Computed values

Calculations on a Ta substitutional on Hf in ferroelectric orthorhombic hafnium(IV) oxide with r2SCAN (remark: the spin is unsure) yield an unpaired-electron count n_unp at a net charge of +1 of 0.0, an unpaired-electron count n_unp at a net charge of 0 of 1, an unpaired-electron count n_unp at a net charge of -1 of 2, an unpaired-electron count n_unp at a net charge of -3 of 0.0, an unpaired-electron count n_unp at a net charge of -5 of 0.0 and an on-site magnetic moment of Ta in the 0 charge state, integrated over the PAW sphere of 0.67 Bohr magnetons.

With r2SCAN, we obtain for a Ru substitutional on Ti in rhombohedral lead zirconate titanate 50/50 (space group R3m, #160) (remark: the spin is unsure) an unpaired-electron count n_unp at a net charge of +4 of 0.0, an unpaired-electron count n_unp at a net charge of +3 of 1, an unpaired-electron count n_unp at a net charge of +2 of 2, an unpaired-electron count n_unp at a net charge of +1 of 3, an unpaired-electron count n_unp at a net charge of 0 of 2 and an unpaired-electron count n_unp at a net charge of -1 of 1.